1. Al1 Ga3 In2 P6 (P1): PBEsol bulk modulus K 79 GPa
2. ZrHf2O6 (Cm): r²SCAN first-shell ⟨d⟩ at the Hf site 2.040 angstrom
3. B6 P1 (R-3m), at p = 10 GPa: HSEsol calculated smallest direct gap 3.423 eV
4. Ti6Si2P (P-62m): PET-OMat-S (machine-learned potential) average volume per atom 15.4 Å³ per atom